Compound	Symmetry	Case	Theory	Remark	Result
tetragonal CaLa9Y2	P4/mmm, No. 123	neutral Y_i defect, 24 atoms per supercell	r2SCAN meta-GGA	-	largest shift of a host atom 2.167 Å
TiVW	P4/nmm	(100) surface, 10.8 Å film	r2SCAN meta-GGA	-	density of states within about 0.2 eV of the Fermi level 1.189 states/eV per atom
CdHgS2	Pmc21	Te substituting for S (site 2 of 2), 1 in 16	HSE06 hybrid DFT	doubtful: it includes the strain energy of another functional's geometry	substitution energy 0.33 eV
tetragonal Mn5Si	P4/mmm, No. 123	-	DFT-LDA	-	density of states within about 0.2 eV of the Fermi level 1.587 states/eV per atom; largest spin moment on one atom 0.000 μB